DFT results

crystal  space group  system  functional  remark  result  measured
Sr4Hf3O10  I4/mmm  at 10 GPa  PET-OMat-S+D3(BJ) (machine-learned potential)  -  mean atomic volume 13.6 Å3/atom  -
tetragonal Al₂MgSiZn  I4mm  +2% uniaxial strain parallel to [110]  r²SCAN+D4  -  mean density of states in a window of roughly ±0.2 eV centred on EF 0.295 states/eV per atom; strain-induced change in total energy 1.456 meV atom⁻¹; stress along the uniaxial loading direction (positive for tension) 1.409 GPa  -
cubic Ne  Im-3m  biaxial ε∥ = +1%, (001) plane  r²SCAN+D3(BJ)  -  effective mass of electrons 0.76 m0  unstrained Ne (solid, Fm-3m): electron mass 0.5 m_e (from Wannier series of Xe impurity, impurity exciton spectra)
tetragonal Cr₂FeNi₃  P4/mmm  -  r2SCAN meta-GGA  -  net magnetic moment μ 0.78 μB/atom  -
tetragonal Al₅IrTi₄  P4/mmm  -  PET-OMat-S (machine-learned potential)  -  mean atomic volume 15.8 Å3/atom  -
monoclinic B₂F₈Pd  C2/m  -  r²SCAN+rVV10  doubtful: it relaxed to a cell whose proportions differ from the given one's by over 8%  E_f -2.49 eV per atom  -
In2AlPAs2  Imm2  -  GGA-PBEsol  -  mean atomic volume 25.3 Å3/atom  -
orthorhombic AlV₈  Immm  -  SevenNet-0 (machine-learned potential)  -  E_f -0.05 eV per atom  -